DFT results

[DFT (r2SCAN)] HfSSe (space group P3m1), isolated sheet, 1-layer-thick film: theoretical lowest direct bandgap = 1.933 eV
[PBE0+D3(BJ)-ATM] ScCdInO4 (11-20) (space group R3m), 5.1 Å thick: theoretical lowest direct bandgap = 3.710 eV
[HSE06@PBE] ordered KCl0.5I0.5 (11-20) (space group R-3m), 9.1 Å thick: theoretical lowest direct bandgap = 4.699 eV
[HSE06@PBE] zinc-blende GaN (space group F-43m), (110) surface, 4.8 Å film: theoretical lowest direct bandgap = 2.813 eV [lab value: bulk GaN (zincblende, F-43m): band gap 3.3 eV (0 K)]
[PBE+D3] strontium hydride bromide (SrHBr) (space group P4/nmm), (100) surface, 12.5 Å thick: theoretical lowest direct bandgap = 3.772 eV
[DFT (PBE)] AgCuI2 (11-20) (space group P3m1), 6.5 Å thick: theoretical lowest direct bandgap = 2.168 eV
[DFT (LDA)] PtSeTe (11-20) (space group P3m1), 3.9 Å thick: theoretical lowest direct bandgap = 1.001 eV
[PBE0@PBE] yttrium niobate (YNbO4) (space group P2/c), (001) surface, 13.1 Å thick: theoretical lowest direct bandgap = 6.295 eV [lab value: bulk YNbO4 (C2/c): optical gap 4.4 eV (luminescence excitation spectrum)]
[DFT (PBE)] ordered Cd0.2Zn0.8S0.8Se0.2 (space group R3m): theoretical lowest direct bandgap = 1.447 eV
[RPBE] cadmium(II) oxide (CdO) (space group Fm-3m), (001) surface, 4.7 Å thick (remark: doubtful: the gap is so narrow that the bands may be crossed or inverted): theoretical lowest direct bandgap = 1.156 eV [lab value: bulk CdO (Fm-3m): smallest direct gap 2.3 eV (approximate)]
[HSE06@PBE] BaCdSbF (100) (space group P4/nmm), 4.6 Å thick: theoretical lowest direct bandgap = 1.173 eV
[DFT (PBE)] B1 magnesia (110), 4.5 Å thick: theoretical lowest direct bandgap = 1.251 eV [lab value: bulk MgO (Fm-3m): band gap 7.7 eV (approximate)]